DFT results

low-density amorphous structure of InGaZnO₄ at 4.75 grams per cubic centimetre, Ga atom (bonded to 4 O; 3.23 Å from the defect) at an O vacancy (charge +2; the missing O was bonded to 3 In; nearest metals In at 2.3 Å, In at 2.5 Å, In at 2.7 Å, Ga at 3.2 Å and Ga at 3.6 Å)
functional: LAK on r2SCAN geometries
remark: such values missed their lab check; a learned potential made the glass; the sign means little, as η is near 1
⁷¹Ga quadrupolar coupling constant C_Q: -12.7 MHz